Computed values

HSE06 on r2SCAN geometries gives an In atom (bonded to 6 O at 2.13 to 2.30 Å) in amorphous indium-zinc oxide (5:1 In:Zn) (pristine, quenched model 7) (remark: such values missed their lab check, which had only other elements; a learned potential made the glass) a C_Q(¹¹⁵In) of 163 MHz.
RPBE//rev-vdW-DF2 gives loss of one H atom from adsorbed CHCC to the surface, forming CCC* and H*, on Si-terminated Mo<sub>5</sub>Si<sub>3</sub>(110) an activation energy from the adsorbed reactant of 1.10 eV.
RPBE gives H diffusion along the coincidence interface of Cu(111) with C-terminated 3C-SiC(-1-1-1) (13:9 surface unit cells, twist angle 13.9°, in-plane strain in SiC of -1.4% and -1.4%) (remark: the same calculation in r2SCAN missed its lab check; an idealized interface) an E<sub>m</sub> of interstitial H along [-101] of 0.51 eV and an E<sub>m</sub> of interstitial H along [1-21] of 0.51 eV.
RPBE//rev-vdW-DF2 predicts that the reaction Al(N(CH3)2)(MeCp)* → Al(MeCp)* + N(CH3)2* on Al-terminated D023-ZrAl3(110) has an activation energy from the adsorbed reactant of 0.65 eV.
ωB97M-V/SMD//B3LYP-D4 gives the oxidation of the Si–H bond in the SiGe cluster model Si(GeH<sub>3</sub>)<sub>3</sub>–H by H<sub>2</sub>SO<sub>5</sub> in aqueous solution (3 more explicit waters, c(etchant) = 1 mol/L, etchant preassembled, oxidation in one step) (remark: this method missed its lab check; B3LYP-D4 and ωB97M-V disagree, so the saddle may be misplaced; probably too high, as this functional overestimates saddles with a long O-O bond) a gas-phase electronic component of the free-energy barrier at 25 °C of 87.5 kJ/mol, an implicit-solvent correction to the activation free energy at 25 °C of 0.0 kJ/mol, a ΔZPE term of the free-energy barrier ΔG‡ at 25 °C of -6.2 kJ/mol, a thermal enthalpy term ΔH‡_therm of the Gibbs energy of activation at 25 °C of 1.6 kJ/mol and a ΔG‡ − ΔH‡ at 25 °C (entropic term, −TΔS‡) of 52.9 kJ/mol.
HSE06 ΔSCF predicts that a Ge atom (bonded to 4 Si at 2.41 to 2.70 Å; 2.1 Å from the defect's centre; 6.6 Å into the Si0.75Ge0.25 from the interface) at a Ge vacancy (charge -2; 7.7 Å into the Si0.75Ge0.25 from the interface) in a stack of SiO2 on Si0.75Ge0.25(001) strained to Si (remark: atoms' shifts narrowly missed their lab check; one small model of the interface; the alloy is an ordered stand-in) has a Ge 2p core-level shift (CLS) referenced to the same atom in the defect-free cell of -1.06 eV.
DFT-PBEsol predicts that the band of the Mo-O stretch of O bonded to Al and Mo (one mode per cell) at the reacting site after the step MoO2Cl2 → MoOCl2* + O* on clean Al(111) surface (lateral cell size 1.1 nm²) (remark: such values missed their lab check in r2SCAN+rVV10; the product may have lower forms) has a band position (harmonic approximation) of 701 cm^-1.
ωB97M-V//r2SCAN+rVV10 predicts that the ligand transfer F* + SiHCl(CH3)2 → H* + SiFCl(CH3)2, which hands H to a top Al atom (originally bonded to 4 F and 2 O) on amorphous AlOF (1.39 nm² cell) (remark: r2SCAN+rVV10 missed its lab check on barriers; a lower path may exist; one site of one small amorphous model; the barrier may be largely the molecule's release from another site; the starting site has a lower form) has an intrinsic barrier from the adsorbed state of 1.86 eV, an energy of the transition state relative to the isolated reactants of 0.96 eV and a reverse barrier from the adsorbed products of 0.39 eV.
DFT-HSE06 predicts that the point defect Fe<sub>i</sub> in ordered Mg<sub>0.25</sub>Zn<sub>0.75</sub>Se (space group P-43m) (ordered alloy) (remark: a lower state may be missing; a further charge may be stable; this method missed its lab check) has a q<sub>max</sub> (stable charge states) of 2 e and a lowest stable charge state q of 0.00 e.
DD-r2SCAN predicts that the Sc<sub>Hf</sub>–Cu<sub>i</sub> pair in monoclinic hafnia (lowest formation energy configuration for each q) (remark: not checked against measurements) has a ΔV<sub>rel</sub> (q = +1, E<sub>F</sub> = E<sub>V</sub>) of 5.6 Å³ and a relaxation volume of the defect with charge +1, electron chemical potential at the CBM of 6.8 Å³.
DFT-r2SCAN predicts that the recoil ejection of H from the surface of Si(110), with one H on each top Si atom, then modified (added HF: 0.8 per nm²) (kick along the outward normal to the H atom, which has 1 H-Si bond to the surface and lies 1.14 Å below the highest atom, 1.25 nm² cell at 0 K) (remark: Bader's method divides the host's own bonds unreliably) has an average net atomic charge (Bader) per Si atom bonded to it before the recoil is applied of 1.35 e.
rev-vdW-DF2//r2SCAN+rVV10 gives the reaction Al(CH3)2* → AlCH3* + CH3* (decomposition of an adsorbed fragment; the group's CH3 moves to a surface In atom that is bonded to its site, and its Al atom bonds to a surface As atom that is two bonds from its site) at two bonded surface atoms (In-CH3 and As-Al(CH3)2) on otherwise clean InAs(110) (1.57 nm² cell) (remark: not checked against measurements; the surface rearranged as it relaxed) an energy of the products relative to the reactants of 0.51 eV and a ΔE<sub>r</sub> (product at best site found) of 0.12 eV.
r2SCAN ΔSCF on r2SCAN+rVV10 geometries predicts that a surface O atom (bonded to H and Si, and to Mo of the adsorbate; 3.4 Å below the adsorbate-free surface's top heavy atom) beside intact adsorbed MoCl5 on α-cristobalite SiO<sub>2</sub> (101) with a trimethylsiloxy grafting density of 2.4 nm⁻² and a surface OH density of 2.4 nm⁻² (areal coverage of 0.61 per square nanometer) (remark: its lab check passed, but had no case like this; one of several forms of this termination) has an O 1s core ionization energy (relative to the vacuum level of the surface with no adsorbate, calibrated using one experimental peak) of 538.65 eV, an O 1s chemical shift referenced to the substrate's own O 1s line of 1.39 eV, an initial-state O 1s chemical shift referenced to the substrate signal of 1.55 eV and a final-state (screening) contribution to the O 1s binding energy shift from the substrate line of -0.16 eV.
r2SCAN+rVV10 with PBEsol's Born charges and ε∞ gives Ruddlesden-Popper Sr5Sn4O13 (stress-free, space group Cmc21, the ideal Ruddlesden-Popper cell's axes a ≤ b, single domain at 0 K and fixed strain) (remark: not checked against measurements) a lowest principal static k-value of 13.9, an intermediate principal static dielectric constant of 14.8 and a highest principal value of the static permittivity tensor of 18.8.
r2SCAN+rVV10 predicts that the TiC(100)-supported Al_6 cluster (bare support) (lowest-energy structure found, unreacted with the surface) (remark: this method missed its lab check; a much lower form may have been missed) has an E<sub>b</sub> = [n E<sub>adatom</sub>/slab − E<sub>cluster</sub>/slab − (n − 1) E<sub>slab</sub>]/n of 0.98 eV, an E<sub>f</sub>/atom, referenced to the bulk metal of -0.11 eV, a cluster binding energy per atom with respect to atoms in vacuum (> 0 if bound) of 3.85 eV, a fragmentation energy into adsorbed clusters of 4 and 2 atoms of 1.82 eV and a fragmentation energy into adsorbed clusters of 3 and 3 atoms of 2.91 eV.
HSE06 on r2SCAN geometries predicts that an O atom (bonded to 2 In and 1 Ga; 2.70 Å from the defect) at an O vacancy holding two H (charge 0; as two H on metals; the missing O was bonded to 2 In and 2 Ga; nearest metals Ga at 2.0 Å, Ga at 2.0 Å, In at 2.6 Å, In at 2.6 Å and Ga at 3.5 Å) in amorphous indium-gallium oxide (2:1 In:Ga) (remark: such values missed their lab check; a learned potential made the glass) has a ¹⁷O QCC (C_Q) of 4.90 MHz.
LAK on r2SCAN geometries gives a Ga atom (bonded to 5 O; 2.83 Å from the defect) at an O vacancy (charge 0; the missing O was bonded to 1 In and 2 Ga; nearest metals Ga at 1.2 Å, In at 2.2 Å, Ga at 2.6 Å, Ga at 2.8 Å and Ga at 3.5 Å) in amorphous indium-gallium oxide (1:2 In:Ga) (remark: such values missed their lab check; a learned potential made the glass; the sign means little, as η is near 1) a ⁷¹Ga quadrupole coupling constant (C_Q) of -12.4 MHz.
HSE06 ΔSCF on r2SCAN geometries gives a Ga atom (neighbours O at 1.82, 1.83, 1.83 and 1.84 Å; nearest metal Ga at 2.83 Å; 2.02 Å from the defect) at an O vacancy (charge +2; the missing O was bonded to 3 Ga; nearest metals Ga at 2.0 Å, Ga at 2.0 Å, Ga at 2.3 Å, Ga at 2.8 Å and Ga at 3.0 Å) in amorphous In-Ga oxide (In:Ga = 1:5) (remark: not checked against measurements; a learned potential made the glass; without the cell's charged background, about 0.2 eV higher per unit of positive charge) a Ga 2p XPS binding energy shift vs. the mean over Ga atoms in the defect-free film of 0.39 eV.
r2SCAN-D4//ωB97X-D3(BJ) predicts that the gas-phase ion-pair formation e⁻ + Te(NH2)(OtBu) → Te(NH2)⁻ + OtBu⁺ (rearranged) + e⁻ (remark: not checked against measurements) has an E<sub>th</sub> (thermochemical, 0 K) of 6.63 eV.
r2SCAN+rVV10//rev-vdW-DF2 predicts that the reaction cyclo[CH2CH2CH2CHCH]* → cyclo[CH2CH2CHCHCH]* + H* on Al-terminated NiAl(100) (remark: the same calculation in rev-vdW-DF2 missed its lab check) has an activation energy from the adsorbed reactant of 0.90 eV and an apparent activation energy relative to the gas-phase reactant of -1.03 eV.
DD-PBE0 on HSE06 geometries predicts that the Mg<sub>Hf</sub>–v<sub>O</sub> pair in ordered Hf<sub>0.5</sub>Zr<sub>0.5</sub>O<sub>2</sub> (space group Pc) (polar orthorhombic phase, Hf and Zr in alternate (001) planes, charge -1, spin 1/2, on the O site with 2 Hf and 1 Zr at a mean 2.11 Å, about C1 symmetry, nucleus: Hf with 6 O at 2.01 to 2.23 Å, 3.58 Å from the atom with the most spin) (remark: the isotropic part lacks core polarization) has a ¹⁷⁷Hf Fermi contact hyperfine interaction of 80.9 MHz and an axial part (A∥ − A<sub>iso</sub>)/2 of the ¹⁷⁷Hf hyperfine tensor of 9.45 MHz.
DFT-r2SCAN gives Ti on Al's site next to interstitial H in wurtzite AlN (space group P63mc) (charge -1, Cs symmetry, local vibrational mode: the 2nd highest of 3) a harmonic wavenumber ν̃ of 1556 cm^-1 and a harmonic wavenumber with deuterium substituted for the hydrogen atom of the defect of 1119 cm^-1.
rev-vdW-DF2 gives the splitting of adsorbed O<sub>2</sub> into 2 adsorbed oxygen atoms on the rhodium (211) surface carrying 1.7 cyclopentadienyl groups per square nanometer (simulation cell of 1.78 nm² in the surface plane) (remark: not checked against measurements; it may split as it lands; the search may have missed a lower arrangement of the layer) an energy change of the surface reaction, each species adsorbed on its own of -2.44 eV.
DFT-PBEsol predicts that B diffusion along the coincidence interface of Rh(111) with N-terminated WC-type TaN(0001) (matched at 16:13 surface cells, rotated by 13.9°, TaN strained by 1.5% and 1.5%) (remark: the same calculation in r2SCAN missed its lab check; an idealized interface) has a substitutional boron energy relative to the most stable boron state there of 0.16 eV and an excess energy of B on an interstitial site over the most favorable B configuration there of 0.00 eV.
r2SCAN-D4//ωB97X-D3(BJ) gives gaseous SbCl3(thf) (name: trichloro(tetrahydrofuran)antimony) (remark: not checked against measurements) an ionisation energy (vertical) of 9.29 eV, an adiabatic ionization potential of 8.87 eV, a vertical EA of 0.23 eV, an adiabatic electron affinity (optimised anion fragmented but still loosely held together) of 1.77 eV and a VDE of the anion (dissociated into weakly bound fragments) of 3.56 eV.
RPBE//r2SCAN+rVV10 predicts that the removal of one surface atom as H2O(g) on rutile SnO<sub>2</sub>(110), initially bare, after 3.1 H per nm² were adsorbed (lateral cell area of 1.29 nm²) (remark: not checked against measurements; a rebuilt layer, which a real surface needn't reach; an upper bound; electrons probably enter the slab's conduction band, so it's sensitive to the cell and method; sensitive to the slab's thickness) has an energy cost of removal at the easiest site found, with any ligands abstracted from the surface of 1.58 eV.
DFT-HSE06 gives In interstitial near the amorphous Al<sub>2</sub>O<sub>3</sub>/amorphous InGa<sub>3</sub>Zn<sub>2</sub>O<sub>8</sub> interface (5.7 Å into the amorphous InGa3Zn2O8 from interface 2, bonded to 6 O at charge +3, bonded to 1 In + 3 O at charge +1) (remark: one site in one model; one charge is only metastable; the glass itself may hold the carrier; not converged with the cell's size; this method missed its lab check; includes rebonding) a Franck–Condon (vertical) transition level from charge +2 to +3, above E<sub>v</sub> of a-InGa<sub>3</sub>Zn<sub>2</sub>O<sub>8</sub> of 1.78 eV, a relaxation energy after the vertical transition from charge +2 to +3 of 1.82 eV and a configuration-coordinate difference ΔQ between the +3 and +2 charge states of 21.6 amu^½ Å.
r2SCAN+rVV10 on rescaled r2SCAN geometries predicts that the bound C–vacancy pair, with the vacancy on the Al site, in platinum dialuminide (PtAl<sub>2</sub>) (space group Fm-3m) (remark: not checked against measurements; the lowest interstitial has a host atom off its site, which may take a high barrier to reach; in the undisturbed crystal it would dissolve less, bind to vacancies more strongly and perhaps move faster) has a base-10 logarithm of the number of vacancies per host atom needed to bind half of the carbon atoms at 100 °C of -7.3, a base-10 logarithm of the number of vacancies per host atom needed to bind half of the carbon atoms at 400 °C of -3.9 and a base-10 logarithm of the number of vacancies per host atom needed to bind half of the carbon atoms at 800 °C of -2.3.
B2GP-PLYP-D3(BJ)//ωB97X-D3(BJ) gives the gas-phase ion-pair formation e⁻ + YCl2(OtBu) → YCl2⁻ + OtBu⁺ (rearranged) + e⁻ (remark: not checked against measurements) an E<sub>th</sub> (thermochemical, 0 K) of 9.50 eV.
LAK on r2SCAN geometries gives an O atom (bonded to 2 In, 1 Ga and 1 Zn; 3.65 Å from the defect) at an O vacancy holding one H (charge -1; as H on metal; the missing O was bonded to 1 In, 1 Ga and 1 Zn; nearest metals Ga at 1.7 Å, Zn at 1.7 Å, In at 2.4 Å, Ga at 2.6 Å and In at 2.9 Å) in InGaZnO<sub>4</sub> (amorphous) (remark: such values missed their lab check; a learned potential made the glass; it may ionize in a larger cell; metals trap two of the electrons, and in HSE06 such forms are almost never as stable as charge +1) a ¹⁷O QCC (C_Q) of 1.15 MHz.
DFT-r2SCAN gives the recoil ejection of Mo from the surface of bare β-Mo2N(001) (Mo bonded to 2 N atoms of the slab and 0.43 Å lower than the highest atom, initial velocity along the outward normal, 1.44 nm² supercell, T = 0 K) a ⟨d(Mo-N)⟩ to the surface before the kick of 2.17 Å, a pre-recoil Bader charge Q<sub>B</sub> of the Mo that receives the kick of 0.56 e and an average net atomic charge (Bader) per N atom bonded to it before the recoil is applied of -1.36 e.
DFT-r2SCAN predicts that a V_O–H complex near the interface of Al<sub>2</sub>O<sub>3</sub> with In-terminated InAs(001) (0.4 Å into the amorphous Al2O3 from interface 1, the upper cation-terminated (001) face of InAs against Al2O3) (remark: one site in one model; includes a wider rearrangement of the stack; a lower structure may be missing; not checked against measurements) has an E<sub>b</sub>,H (positive if bound) w.r.t. interstitial H 4.5 Å into amorphous Al<sub>2</sub>O<sub>3</sub> at E<sub>F</sub> = E<sub>V</sub>(InAs) of -0.77 eV, an E<sub>B</sub> for H relative to H_i 4.5 Å into a-Al<sub>2</sub>O<sub>3</sub> (E<sub>F</sub> at InAs midgap, E<sub>B</sub> > 0 bound) of -0.77 eV and an energy gained by binding H, relative to interstitial H 4.5 Å into a-Al<sub>2</sub>O<sub>3</sub>, for E<sub>F</sub> at the InAs conduction-band edge of -0.77 eV.